DFT results

crystal & system & theory & remark & result \\
\hline
InGaZnO4 in the amorphous state & In atom (neighbours O at 2.02, 2.11, 2.11, 2.18 and 2.34 Å; nearest metal Ga at 2.90 Å; 2.34 Å from the defect) at an O vacancy (charge +1; the missing O was bonded to 3 In and 1 Zn; nearest metals Zn at 1.8 Å, In at 2.0 Å, In at 2.3 Å, In at 2.5 Å and Ga at 3.6 Å) & HSE06 on r2SCAN geometries & not checked against measurements; a learned potential made the glass; this method's Ga and In couplings were 30 to 70% too small in two measured radicals; the isotropic part lacks core polarization; this form is never the stable one in HSE06 & isotropic ¹¹⁵In hyperfine coupling 289 MHz; principal ¹¹⁵In hyperfine value (smallest in size) 272 MHz; principal ¹¹⁵In hyperfine value (middle in size) 273 MHz; principal ¹¹⁵In hyperfine value (largest in size) 322 MHz \\
low-cristobalite SiO2 (101) facet terminated by single silanols at 4.9/nm² & O atom (in a molecule with no bond to the surface; bonded to C; accepting 2 H bonds from O) of intact adsorbed HCOOH, θ = 0.61 nm⁻² & r2SCAN ΔSCF on r2SCAN+rVV10 geometries & its lab check passed, but had no case like this & core-level O 1s binding energy (from the vacuum level of the adsorbate-free surface, calibrated to one measured line) 538.73 eV; core-level O 1s binding-energy shift (relative to the substrate's own line) 0.76 eV; initial-state part of the O 1s shift (relative to the substrate's own line) 0.44 eV; final-state (screening) part of the O 1s shift (relative to the substrate's own line) 0.32 eV \\